Computed values

r2SCAN ΔSCF on r2SCAN+rVV10 geometries gives a C atom (in C4H10Al; bonded to 2 H, C and Al; C-C 1.54 Å, C-Al 1.97 Å) of the adsorbed product of the step O-H* + AlEt3 → O-AlEt2* + C2H6 on (101) surface of α-cristobalite SiO2 with a single-silanol density of 4.9 nm⁻² (areal coverage of 0.61 per square nanometer) (remark: not checked against measurements; the product may have lower forms) a core-level C 1s binding-energy shift (relative to C bonded to 2 H, C and Al in gaseous AlEt3) of -0.41 eV, an initial-state part of the C 1s shift (relative to C bonded to 2 H, C and Al in gaseous AlEt3) of 0.16 eV and a final-state (screening) part of the C 1s shift (relative to C bonded to 2 H, C and Al in gaseous AlEt3) of -0.57 eV. HSE06 ΔSCF on r2SCAN+rVV10 geometries gives a C atom (in C6H17HfN2O; bonded to 3 H and N; one of 2 alike) of the adsorbed product of the step O-Hf(NEtMe)3* + H2O → O-Hf(NEtMe)2(OH)* + HNEtMe (earlier: Hf(NEtMe)4 binds at O-H and loses NEtMe as HNEtMe) on hydroxylated monoclinic HfO2(001) surface (7.6 bridging OH/nm²) (areal coverage of 0.95 per square nanometer) (remark: not checked against measurements; the product may have lower forms) a core-level C 1s binding-energy shift (relative to C bonded to 3 H and N in gaseous Hf(NEtMe)4) of -0.46 eV.